Task: estimate the ωB97M-V//PBE0-D3(BJ) result for the gas-phase reaction cyclo[C(C(CH2)(CH3))CHCHC(CH3)CHCH] → cyclo[C(C(CH2)2)CHCHC(CH3)CHCH] + H.
Answer: reaction enthalpy at 298 K 367.4 kJ/mol

Task: estimate the CCSD(T)//PBE0-D3(BJ) result for the gas-phase reaction SnMe3(tBu) → SnHMe3 + Me2C=CH2 (remark: not checked against measurements).
Answer: reaction enthalpy at 298 K 88.4 kJ/mol

Q: What does PW6B95-D3(BJ)//ωB97X-D3(BJ) give for the gas-phase ligand-exchange reaction AlH(CH3)2 + Al(C2H5)3 → AlH(C2H5)(CH3) + Al(C2H5)2(CH3) (remark: not checked against measurements)?
A: The reaction enthalpy at 298 K is -0.1 kJ/mol.

Task: estimate the PW6B95-D3(BJ)//ωB97X-D3(BJ) result for the gas-phase reaction Al(CH3)3 + HOSiH2OSiH2OH → Al(OSiH2OSiH2OH)(CH3)2 + CH4 (second reactant: a molecular model of a pair of neighbouring silanols; surface modeled: silica) (remark: not checked against measurements; the new group bends back onto the metal, which a surface may not allow).
Answer: reaction enthalpy at 298 K -232.3 kJ/mol

Q: What does r²SCAN+rVV10//PBE0-D3(BJ) give for the gas-phase reaction CH3CHCHN(CH3)CH3 → CH3N(CH3)CHCHCH2 + H (remark: not checked against measurements)?
A: The reaction enthalpy at 298 K is 328.9 kJ/mol.

Q: What does ωB97M(2)//PBE0-D3(BJ) give for the gas-phase reaction LaH3 + H2O → LaH2(OH) + H2 (remark: not checked against measurements)?
A: The reaction enthalpy at 298 K is -188.9 kJ/mol.

Q: What does ωB97M-V//PBE0-D3(BJ) give for the gas-phase reaction Ba(OEt)2 → BaH(OEt) + MeCHO (remark: not checked against measurements)?
A: The reaction enthalpy at 298 K is 225.3 kJ/mol, the Gibbs energy of reaction at 298 K and 1 bar is 175 kJ/mol, the Gibbs energy of reaction at 500 K and 1 bar is 138 kJ/mol and the Gibbs energy of reaction at 700 K and 1 bar is 101 kJ/mol.

Q: What does r²SCAN-D4//PBE0-D3(BJ) give for the gas-phase reaction V(O)Et3 → V(O)HEt2 + C2H4 (remark: not checked against measurements)?
A: The reaction enthalpy at 298 K is 127.9 kJ/mol.

Q: What does ωB97M-V//ωB97X-D3(BJ) give for the gas-phase oxidative addition CuCl + NH3 → CuH(NH2)Cl (remark: this method missed its lab check on transition metals' reaction enthalpies; a species has a lower, rearranged form; a species is a high-lying triplet, not what would really form)?
A: The reaction enthalpy at 298 K is 211.4 kJ/mol, the Gibbs energy of reaction at 100 °C and 1 bar is 249.3 kJ/mol, the Gibbs energy of reaction at 200 °C and 1 bar is 259.4 kJ/mol, the Gibbs energy of reaction at 300 °C and 1 bar is 269.3 kJ/mol and the Gibbs energy of reaction at 400 °C and 1 bar is 278.9 kJ/mol.

Q: What does ωB97M-V//ωB97X-D3(BJ) give for the formation of Ta(SiF3)F4 from TaF5 and SiF2 via gas-phase insertion (remark: this method missed its lab check on transition metals' reaction enthalpies)?
A: The reaction enthalpy at 298 K is -83.3 kJ/mol, the Gibbs energy of reaction at 100 °C and 1 bar is -26.4 kJ/mol, the Gibbs energy of reaction at 200 °C and 1 bar is -10.5 kJ/mol, the Gibbs energy of reaction at 300 °C and 1 bar is 5.4 kJ/mol and the Gibbs energy of reaction at 400 °C and 1 bar is 21.2 kJ/mol.

Q: What does ωB97M-V//PBE0-D3(BJ) give for the gas-phase reaction WCl5 + HF → WFCl4 + HCl (remark: spin-orbit coupling is treated only roughly)?
A: The reaction enthalpy at 298 K is -20.6 kJ/mol, the Gibbs energy of reaction at 298 K and 1 bar is -23 kJ/mol, the Gibbs energy of reaction at 500 K and 1 bar is -26 kJ/mol and the Gibbs energy of reaction at 700 K and 1 bar is -29 kJ/mol.

Task: estimate the ωB97M(2)//PBE0-D3(BJ) result for the gas-phase reaction As(OMe)3 + NH3 → As(NH2)(OMe)2 + MeOH (remark: not checked against measurements).
Answer: reaction enthalpy at 298 K 27.5 kJ/mol

Task: estimate the ωB97M-V//ωB97X-D3(BJ) result for the gas-phase ligand exchange WOCl4 + SiH3N(CH3)2 → WO(N(CH3)2)Cl3 + SiH3Cl (remark: not checked against measurements).
Answer: reaction enthalpy at 298 K -69.2 kJ/mol, Gibbs energy of reaction at 100 °C and 1 bar -68.0 kJ/mol, Gibbs energy of reaction at 200 °C and 1 bar -67.2 kJ/mol, Gibbs energy of reaction at 300 °C and 1 bar -66.3 kJ/mol and Gibbs energy of reaction at 400 °C and 1 bar -65.3 kJ/mol

Task: estimate the ωB97M-V//ωB97X-D3(BJ) result for the gas-phase silylation SiHCl3 + SiHCl3 → Si2Cl6 + H2 (remark: not checked against measurements).
Answer: reaction enthalpy at 298 K 19.2 kJ/mol, Gibbs energy of reaction at 100 °C and 1 bar 39.8 kJ/mol, Gibbs energy of reaction at 200 °C and 1 bar 46.0 kJ/mol, Gibbs energy of reaction at 300 °C and 1 bar 52.1 kJ/mol and Gibbs energy of reaction at 400 °C and 1 bar 58.1 kJ/mol

Task: estimate the ωB97M(2)//PBE0-D3(BJ) result for the gas-phase reaction Al(CH3)F2 → AlF + CH3F (remark: not checked against measurements).
Answer: reaction enthalpy at 298 K 325.5 kJ/mol

Q: What does PBE0-D3(BJ) give for the gas-phase reaction In(NEt2)3 + H2O → In(NEt2)2(OH) + HNEt2 (remark: not checked against measurements)?
A: The reaction enthalpy at 298 K is -23.2 kJ/mol and the reaction entropy at 298 K and 1 bar is 43 J/(mol K).

Q: What does ωB97M-V//ωB97X-D3(BJ) (ωB97X-V for some structures) give for the gas-phase reaction Ru(cymene) + Si(NH2)4 → RuH(NHSi(NH2)3)(cymene) (second reactant: a molecular model of an amino group; surface modeled: silicon nitride; cymene: p-cymene) (remark: not checked against measurements; the new group bends back onto the metal, which a surface may not allow)?
A: The reaction enthalpy at 298 K is -201.0 kJ/mol, the Gibbs energy of reaction at 100 °C and 1 bar is -120.9 kJ/mol, the Gibbs energy of reaction at 200 °C and 1 bar is -98.5 kJ/mol, the Gibbs energy of reaction at 300 °C and 1 bar is -76.0 kJ/mol and the Gibbs energy of reaction at 400 °C and 1 bar is -53.6 kJ/mol.

Q: What does ωB97M-V//ωB97X-D3(BJ) give for the oxidative addition reaction RhCl(CO)2 + SiH2Cl2 → Rh(SiH2Cl)Cl2(CO)2 in the gas phase (remark: this method missed its lab check on transition metals' reaction enthalpies)?
A: The reaction enthalpy at 298 K is -39.2 kJ/mol, the Gibbs energy of reaction at 100 °C and 1 bar is 25.9 kJ/mol, the Gibbs energy of reaction at 200 °C and 1 bar is 43.9 kJ/mol, the Gibbs energy of reaction at 300 °C and 1 bar is 61.8 kJ/mol and the Gibbs energy of reaction at 400 °C and 1 bar is 79.5 kJ/mol.

Task: estimate the ωB97M(2)//PBE0-D3(BJ) result for the gas-phase reaction In(OEt)3 → In(OH)(OEt)2 + C2H4 (remark: not checked against measurements).
Answer: reaction enthalpy at 298 K 54.5 kJ/mol

Q: What does ωB97M-V//PBE0-D3(BJ) give for the gas-phase reaction Rh(C5Me5)(chd) + NH3 → Rh(NH2)(chd) + C5Me5H (chd: 1,3-cyclohexadiene) (remark: not checked against measurements)?
A: The reaction enthalpy at 298 K is 212.1 kJ/mol, the Gibbs energy of reaction at 298 K and 1 bar is 198 kJ/mol, the Gibbs energy of reaction at 500 K and 1 bar is 188 kJ/mol and the Gibbs energy of reaction at 700 K and 1 bar is 178 kJ/mol.

Task: estimate the ωB97M(2)//PBE0-D3(BJ) result for the gas-phase reaction WH2Cp2 → WHCp2 + H (remark: not checked against measurements).
Answer: reaction enthalpy at 298 K 318.4 kJ/mol

Task: estimate the ωB97M-V//PBE0-D3(BJ) result for the gas-phase reaction H2 → 2 H (remark: not checked against measurements).
Answer: reaction enthalpy at 298 K 431.7 kJ/mol

Task: estimate the PW6B95-D3(BJ)//ωB97X-D3(BJ) result for the gas-phase oxygen transfer CoCp(CO) + N2O → CoOCp(CO) + N2 (remark: the same calculation in ωB97M-V missed its lab check on transition metals' reaction enthalpies; a species has a lower, rearranged form).
Answer: reaction enthalpy at 298 K -106.7 kJ/mol

Q: What does PBE0-D3(BJ)//ωB97X-D3(BJ) give for the gas-phase protolysis Rh(MeCp)(chd) + HCl → Rh(chd)Cl + MeCpH (MeCpH: 1-methylcyclopentadiene, chd: 1,3-cyclohexadiene) (remark: the same calculation in ωB97M-V missed its lab check on transition metals' reaction enthalpies)?
A: The reaction enthalpy at 298 K is 85.8 kJ/mol.

Task: estimate the PBE0-D3(BJ) result for the gas-phase reaction GeH4 + H2O → GeH3(OH) + H2 (remark: not checked against measurements).
Answer: reaction enthalpy at 298 K 3.9 kJ/mol and reaction entropy at 298 K and 1 bar -3 J/(mol K)

Task: estimate the CCSD(T)//PBE0-D3(BJ) result for the gas-phase reaction HfCl3(NHEt) → HfCl3(NH2) + C2H4 (remark: not checked against measurements).
Answer: reaction enthalpy at 298 K 70.8 kJ/mol

Q: What does ωB97M-V//ωB97X-D3(BJ) give for the gas-phase reaction Si(CH3)3(N(CH3)2) + SiF(OH)(OSiH3)2 → Si(CH3)3(OSiF(OSiH3)2) + HN(CH3)2 (second reactant: a molecular model of a silanol beside a fluoride; surface modeled: silica) (remark: not checked against measurements)?
A: The reaction enthalpy at 298 K is -74.7 kJ/mol, the Gibbs energy of reaction at 100 °C and 1 bar is -64.1 kJ/mol, the Gibbs energy of reaction at 200 °C and 1 bar is -60.9 kJ/mol, the Gibbs energy of reaction at 300 °C and 1 bar is -57.5 kJ/mol and the Gibbs energy of reaction at 400 °C and 1 bar is -54.1 kJ/mol.

Task: estimate the ωB97M(2)//PBE0-D3(BJ) result for the gas-phase reaction HfCl3(OMe) → HfHCl3 + HCHO (remark: not checked against measurements).
Answer: reaction enthalpy at 298 K 290.5 kJ/mol

Q: What does PW6B95-D3(BJ)//ωB97X-D3(BJ) give for the gas-phase ligand exchange Ni(CH2CHCH2)Cp + Zn(C2H5)2 → Ni(C2H5)Cp + Zn(CH2CHCH2)(C2H5) (remark: not checked against measurements)?
A: The reaction enthalpy at 298 K is 94.4 kJ/mol.

Task: estimate the r²SCAN+rVV10//PBE0-D3(BJ) result for the gas-phase reaction SiH(CH3)3 → SiH(CH3)2 + CH3 (remark: not checked against measurements).
Answer: reaction enthalpy at 298 K 354.0 kJ/mol

Task: estimate the PBE0-D3(BJ)//ωB97X-D3(BJ) result for the gas-phase ligand-exchange reaction GaF3 + Al(CH3)3 → Ga(CH3)F2 + Al(CH3)2F (remark: not checked against measurements).
Answer: reaction enthalpy at 298 K -141.9 kJ/mol

Q: What does CCSD(T)//ωB97X-D3(BJ) give for the gas-phase ligand-exchange reaction MoF5 + AlCl3 → MoClF4 + AlCl2F (remark: not checked against measurements)?
A: The reaction enthalpy at 298 K is -34.4 kJ/mol.